Computed values

compound & space group & theory & calculated min. direct gap [eV] \\
\hline
Hg$_6$SeTe$_5$ & P3m1 & r2SCAN0 & 0.581 \\